First-principles data

Compound  Symmetry  Case  Method  E_surf [J/m2]
(101) orthorhombic CaNb3O6 surface  #71  -  r2SCAN meta-GGA  0.67
Li2Pt5Al  Immm  (100) surface  r2SCAN meta-GGA  1.66
(0001) hexagonal Li3In3Sn5 surface  #186  -  r2SCAN+rVV10  0.61
PON  I212121  (101) surface  r2SCAN+rVV10  1.44